Calculated properties

compound, symmetry, system, functional, remark, result
CuInSn6, R-3, -, SevenNet-l3i5 (machine-learned potential), doubtful: it relaxed to a cell whose proportions differ from the given one's by over 8%; without LO-TO splitting, highest optical phonon frequency at Γ 150 cm-1
Ti4NO, I41md, -, r2SCAN, -, formation energy per atom -1.72 eV per atom
In2Ga2AlSb5, C2221, +1% biaxial strain in the (001) plane, PET-OMat-S (machine-learned potential), -, volume per atom 32.9 A^3/atom
Ge3Bi2Se3Te3, R3m, -, r2SCAN+rVV10, -, mean density of states in a window of roughly ±0.4 eV centred on E_F 0.146 states/eV per atom